First-principles data

crystal & space group & case & functional & remark & result \\
\hline
substitutional Ge at the Ti site 0.8 Å below the Si/Ti-terminated TiSi(210) surface & - & b shortest, a longest axis (b < c < a) & r²SCAN+rVV10 on rescaled rev-vdW-DF2 geometries & the same calculation in rev-vdW-DF2 missed its lab check on pure metals & substitutional energy of Ge at the Ti site (μ_Ge and μ_Ti from the pure solids) 3.11 eV; ΔE$_{seg}$ (this site minus the equivalent site at 5.1 Å depth) -1.43 eV \\
surface reaction Zn(C$_{2}$H$_{5}$)$_{2}$_ads → Zn(C$_{2}$H$_{5}$)_ads + C$_{2}$H$_{5}$_ads on Ru(0001) with an O precoverage of 9.8 × 10¹⁴ atoms/cm² & - & in-plane cell area 1.02 nm² & rev-vdW-DF2 & this method missed its lab check on clean surfaces' barriers; the clean surface's value is doubtful; it binds differently on the clean surface & transition-state destabilization relative to the clean surface, both energies referenced to the gas (positive = less stable) 0.05 eV \\
gaseous MoCl3Br & - & name: bromotrichloromolybdenum & binary-encounter-Bethe (BEB) theory on G0W0 levels//ωB97X-D3(BJ) & not checked against measurements & σ$_{max}$ (total electron-impact ionization) 19.1 Å²; electron energy at which the ionization cross section peaks 68 eV \\
gaseous Al(SiH3)3 & - & name: tris(silyl)aluminium & G0W0@ωB97X-D3(BJ)//ωB97X-D3(BJ) & - & electron binding energy of occupied level 1, numbered downward from the highest with degenerate levels taken together 9.4 eV \\
HfZrO$_{4}$ & Pc & titanium-scandium pair (Ti$_{Hf}$–Sc$_{Hf}$), polar orthorhombic phase, Hf and Zr in alternate (001) planes, charge 0, spin 1/2, about C1 symmetry, nucleus: Ti with 7 O at 1.86 to 2.34 Å, part of the defect, 2.16 Å from the atom with the most spin & r²SCAN on HSE06 geometries & not checked against measurements; a lower, rearranged state exists & ⁴⁷Ti quadrupolar coupling constant 33.2 MHz \\
cubic In$_{2}$O$_{3}$ & - & substitutional molybdenum impurity at the indium site (Mo$_{In}$), charge +1, spin 1, on the In site with 6 O at a mean 2.19 Å, about C2 symmetry, nucleus: In with 6 O at 2.11 to 2.24 Å, 3.85 Å from the atom with the most spin, mean of 2 alike & r²SCAN on HSE06 geometries & rough, as it's sensitive to the k-mesh; the isotropic part lacks core polarization & Fermi contact hyperfine parameter a of ¹¹⁵In 12.7 MHz; axial hyperfine parameter b for indium-115 (with A∥ = a + 2b) 0.37 MHz \\
SiH2I2 adsorbed on Si-terminated IrSi(011) (axes b < a < c) precovered with 2.5 CH2CHCH2 per nm² & - & in-plane cell area 1.57 nm² & optB88-vdW//rev-vdW-DF2 & the same calculation in rev-vdW-DF2 missed its lab check on clean surfaces; it may split as it lands; an adsorbed state may be short-lived; it binds differently on the clean surface & adsorption energy difference from the bare surface (positive if weaker) 0.19 eV \\
F-covered monoclinic ZrO$_{2}$($\bar{1}$11), 18.0 F atoms/nm² & - & ligand transfer F* + SiHCl(CH3)2 → H* + SiFCl(CH3)2, which hands H to a top Zr atom (originally bonded to 5 F and 3 O), surface area of 1.33 nm² per cell & ωB97M-V//r²SCAN+rVV10 & not checked against measurements; the product has a lower form; the starting site has a lower form; the surface is metastable, as it has a lower form & reaction energy ΔE = E(separated products) − E(separated reactants) 0.72 eV; energy change on desorption of the gaseous product 0.63 eV \\
Si-I & - & ruthenium in an interstitial position (Ru$_{i}$), 1×10^20 uncharged defects per cm³, each with 2 unpaired electrons & r²SCAN + T-matrix and Boltzmann transport & this method missed its lab check; leaves out scattering by the defect's spin or reorientation & average defect scattering rate of 1 THz phonons from the force-constant difference alone 0.0093 ns⁻¹; average defect scattering rate of 1.5 THz phonons from the force-constant difference alone 0.047 ns⁻¹; average defect scattering rate of 2 THz phonons from the force-constant difference alone 0.17 ns⁻¹; average defect scattering rate of 3 THz phonons from the force-constant difference alone 2.8 ns⁻¹; average defect scattering rate of 4 THz phonons from the force-constant difference alone 35 ns⁻¹; average defect scattering rate of 6 THz phonons from the force-constant difference alone 51 ns⁻¹ \\
cubic Ag & Fm$\bar{3}$m & C$_{i}$ diffusion, rate-limiting transition state for 3D diffusion, C adjacent to 4 Ag & DFT-r2SCAN & - & net Bader charge of carbon -0.63 e; Bader atomic volume of carbon 10.3 Å3 \\
bulk BP (F-43m) in which Be substitutes for 6.25% of the B (N_Be = 2.7×10²¹ cm⁻³) & - & neutral dopants in a periodic supercell, undoped r2SCAN lattice parameters, without SOC & LAK on r²SCAN geometries & the same calculation in HSE06 missed its lab check & computed ΔE$_{g}$ (undoped host, same hole density, jellium background) 0.041 eV; conductivity effective mass of the undoped host with an equal hole concentration in jellium 0.450 m_e; unscreened plasma energy of the undoped host at the same hole concentration with a jellium background 2.86 eV \\
amorphous phase of In-Ga-Zn-O with 1:1:2 cation stoichiometry & - & O atom (bonded to 2 Ga and 1 Zn; 3.32 Å from the defect) at an O vacancy (charge 0; the missing O was bonded to 2 Ga and 1 Zn; nearest metals Ga at 1.5 Å, Ga at 1.7 Å, Zn at 2.0 Å, Zn at 3.5 Å and Ga at 3.6 Å) & DFT-r2SCAN & not checked against measurements; a learned potential made the glass; with the core hole its sign may differ & initial-state ΔBE(O 1s) vs. the O mean in the defect-free film 0.33 eV; initial-state oxygen 1s core-electron binding energy minus that of the same atom without the defect 0.00 eV \\
NiCl$_{2}$ (10$\bar{1}$4) & - & ligand transfer Cl* + Zn(CH3)2 → CH3* + ZnCl(CH3), which hands CH3 to a top Ni atom (originally bonded to 5 Cl), surface area of 1.44 nm² per cell & rev-vdW-DF2//r²SCAN+rVV10 & not checked against measurements & adsorption energy of the reactant in the initial state, negative when bound -0.53 eV; reaction energy from the separated reactants to the separated products, in the surface's lowest form found 0.52 eV \\
orthorhombic HfO$_{2}$ & Pca2$_{1}$ & titanium-aluminum pair (Ti$_{Hf}$–Al$_{Hf}$), charge 0, spin 1/2, about C1 symmetry, nucleus: Hf with 7 O at 2.06 to 2.32 Å, 3.54 Å from the atom with the most spin & r²SCAN on HSE06 geometries & a lower, rearranged state exists; the electron may be partly the host's own & Voronoi atomic spin population ρ -0.001 electrons \\
cubic Au & Fm$\bar{3}$m & Pt substituting for Au at the (111) coherent twin boundary, vs. its position in the bulk host & r²SCAN (VASP) & not checked against measurements & E$_{seg}$ (hexagonal stacking, 0.0 Å from the fault midplane) 0.037 eV; site energy ΔE in a cubic (ABC) stacking environment, 2.4 Å from the central plane of the planar defect 0.023 eV; site energy ΔE in a cubic (ABC) stacking environment, 4.8 Å from the central plane of the planar defect 0.004 eV \\
BN & F-43m & Cr on B's site, charge -2, spin 5/2, about Td symmetry, nucleus: N with 4 B at 1.53 to 1.58 Å, 4.0 Å from the atom with the most spin, mean of 12 alike & DFT-HSE06 & - & a$_{iso}$(¹⁴N) 2.00 MHz; dipolar hyperfine coupling T of ¹⁴N (A∥ = A$_{iso}$ + 2T) 0.15 MHz; ¹⁴N quadrupole coupling constant e²qQ/h -0.64 MHz; quadrupolar asymmetry parameter η$_{Q}$ 0.03; Voronoi atomic spin population ρ 0.010 electrons; integrated s spin density inside the atomic PAW sphere 0.003 electrons \\
the aqueous conversion of [V(C2H5NO2)(OH)(H2O)4]²⁺ (octahedral, triplet, ligand bound by 1 carboxyl O, protonated at amine N) to [V(C2H4NO2)(H2O)4]²⁺ (octahedral, triplet, ligand bound by 1 amine N and 1 carboxyl O) & - & balanced by liquid water; ligand, in any protonation state: glycinate & PBE0-D3(BJ)/SMD//B3LYP-D4 with no outer waters & not checked against measurements & ΔG° at 25 °C 11.8 kJ/mol \\
rhombohedral Bi$_{2}$Se$_{3}$ & R$\bar{3}$m & substitutional chlorine impurity at the selenium site (Cl$_{Se}$), at the 6c position, 3 × Bi at ⟨d⟩ = 2.85 Å & DD-RSH-CAM + a hydrogenic model with r²SCAN's band mass & spin-orbit coupling matters here, and is left out; this method missed its lab check & transition level ε(+1/0) measured from the VBM 0.75 eV; transition level ε(+1/0) measured down from the CBM 0.00 eV \\
SiO$_{2}$(101) (α-cristobalite, 4.9 single silanols/nm²) & - & reaction O-H* + InEt3 → O-InEt2* + C2H6 (first ligand exchange), in-plane supercell area of 1.63 nm² & r²SCAN+rVV10 & - & final-state In–O bond length (new bond) 2.13 Å \\
the reaction CH3OH* → CH3O* + H* on Ir(211) precovered with 12.8 F per nm² & - & 1.09 nm² cell & optB88-vdW//rev-vdW-DF2 & the same calculation in rev-vdW-DF2 missed its lab check on clean surfaces' barriers; the layer rearranges into a higher form than its reference, and a lower one may exist; the barrier may be far too high, as the path may not begin at the reactant's lowest pose & E$_{TS}$ − E(separately adsorbed products) 0.63 eV \\
gas-phase protolysis Nb((CH3)3CN)(N(CH3)2)3 + CH3OH → Nb((CH3)3CN)(N(CH3)2)2(CH3O) + HN(CH3)2 & - & - & PBE0-D3(BJ)//ωB97X-D3(BJ) & the same calculation in ωB97M-V missed its lab check on activation energies & enthalpic barrier at 298 K from infinitely separated reactants along the singlet reaction path -27.3 kJ/mol \\
zinc-blende GaP & - & substitutional tin impurity at the phosphorus site (Sn$_{P}$), charge 0, spin 1/2, about C1 symmetry, nucleus: Sn with 4 Ga at 2.52 to 2.66 Å, part of the defect and with the most spin & r²SCAN on HSE06 geometries & - & Voronoi atomic spin population ρ 0.260 electrons \\
diamond (C) & - & vacancy-magnesium pair (V$_{C}$–Mg$_{C}$), paramagnetic S = 3/2 center, net charge -1, roughly C2h geometry & DD-PBE0 on HSE06 geometries & such values missed their lab check; the ground state is unsure; not corrected for spin contamination; values under 150 MHz may be the supercell's & spin-spin contribution to the zero-field splitting D 574 MHz; magnitude of the zero-field splitting parameter E (spin-spin contribution only) 10 MHz \\
the reaction CNH* → NH* + C* on Al/Cu-terminated θ-CuAl2(101) & - & - & optB88-vdW//rev-vdW-DF2 & the same calculation in rev-vdW-DF2 missed its lab check & reaction barrier measured from the adsorbed reactant 0.91 eV \\